Simulation summary

Q: What does r²SCAN+rVV10 give for K2Dy2USe6 (space group C2/m, #12)?
A: The sizes of spin moments without 4f moments (with spin-orbit coupling, U) is 1.86 μB.

Q: What does r²SCAN+rVV10 give for Tl2Pm2US6 (space group C2/m, #12)?
A: The sizes of spin moments without 4f moments (with spin-orbit coupling, U) is 1.77 μB.

Task: estimate the r²SCAN+rVV10 result for Rb2Nd2US6 (space group C2/m).
Answer: sizes of spin moments without 4f moments (with spin-orbit coupling, U) 1.77 μB